When an ordered substitutional alloy with Sc occupying 1/8 of the Ti sites in TiN (space group Fm-3m) (neutral Ti7ScN8 cell of symmetry Fm-3m, in tension along [100], other stresses relaxed) is calculated with r²SCAN, the separation of the titanium–nitrogen neighbours most extended by the load at 12.5% applied tensile strain is 2.365 Å, the separation of the titanium–nitrogen neighbours most extended by the load at 15% applied tensile strain is 2.423 Å, the separation of the titanium–nitrogen neighbours most extended by the load at 17.5% applied tensile strain is 2.476 Å and the separation of the titanium–nitrogen neighbours most extended by the load at 20% applied tensile strain is 2.534 Å.